Calculated properties

Task: estimate the vdW-DF-cx result for Ta substituting for Y in Y2IrPt3Al4 [P-4m2] (1 in 8) (remark: doubtful: it includes the strain energy of another functional's geometry).
Answer: substitutional energy 3.3 eV

Q: What does r²SCAN+SOC give for a tin-on-aluminum substitution (Sn_Al) (next to 6 Rh and 2 Ru) in orthorhombic Al₆Rh₅Ru [Immm] (1-in-12 replacement) (remark: doubtful)?
A: The substitutional energy is 2.2 eV.

Task: estimate the MACE-MPA-0 (machine-learned potential) result for an iron-on-molybdenum substitution (Fe_Mo) in hexagonal Mo₂WZrS₈ [P6̄m2] (1-in-6 replacement) (remark: doubtful: it includes the strain energy of another functional's geometry).
Answer: substitutional energy 2.3 eV

Q: What does HSE06 hybrid DFT give for a silicon-on-aluminum substitution (Si_Al) (site 2 of 4) in trigonal Al₄Ga₂AsSb₅ [P3m1] (1-in-16 replacement)?
A: The substitutional energy is 1.8 eV.

Task: estimate the DFT-LDA result for S substituting for O (site 2 of 4) in SrBi2O4 [C2/m] (1 in 16) (remark: doubtful: it includes the strain energy of another functional's geometry).
Answer: substitutional energy 2.2 eV

Q: What does DFT (PBEsol) give for Co substituting for Sn in α-SnS [Pnma] (1 in 16)?
A: The substitutional energy is 1.9 eV.

Q: What does r2SCAN meta-GGA give for Zn substituting for Si in TcSi [P213] (1 in 16)?
A: The substitutional energy is 1.6 eV.

Task: estimate the DFT (PBEsol) result for Sb substituting for As in SrRh2As2 [I4/mmm] (1 in 10).
Answer: substitutional energy 0.5 eV

Q: What does PET-OMat-S+D3(BJ) (machine-learned potential) give for I substituting for Br in RhTe6Br3 [R-3c] (1 in 12)?
A: The substitutional energy is 0.3 eV.

Q: What does DFT (PBEsol) give for a platinum-on-iridium substitution (Pt_Ir) in tetragonal CoIrSr₂Si₂ [P4̄m2] (1-in-4 replacement)?
A: The substitutional energy is -0.1 eV.

Task: estimate the r²SCAN+rVV10 result for a nickel-on-titanium substitution (Ni_Ti) in 1T-TiS₂ (1-in-9 replacement).
Answer: substitutional energy 4.3 eV

Q: What does DFT-LDA give for a gold-on-palladium substitution (Au_Pd) (site 2 of 2) in D022 Pd₃Ta (1-in-27 replacement) (remark: doubtful: it includes the strain energy of another functional's geometry)?
A: The substitutional energy is 0.6 eV.

Q: What does r2SCAN meta-GGA give for a strontium-on-potassium substitution (Sr_K) (9-fold site) in triclinic K₂HZnSbS₄ [P1̄] (1-in-8 replacement) (remark: doubtful: a missing or small moment may come from starting with too little spin, or none)?
A: The substitutional energy is -0.3 eV.

Q: What does PET-OMat-S (machine-learned potential) give for an iron-on-platinum substitution (Fe_Pt) in cubic ZnCuPtTa [F4̄3m] (1-in-8 replacement)?
A: The substitutional energy is 1.4 eV.

Q: What does PET-OMAD-S (machine-learned potential) give for W substituting for Ca in CaCuO2 [P4/mmm] (1 in 8)?
A: The substitutional energy is 3.1 eV.

Q: What does HSE06 hybrid DFT give for a nickel-on-gallium substitution (Ni_Ga) in tetragonal GaHg₂CuSe₄ [I4̄] (1-in-5 replacement) (remark: doubtful: it includes the strain energy of another functional's geometry)?
A: The substitutional energy is 1.6 eV.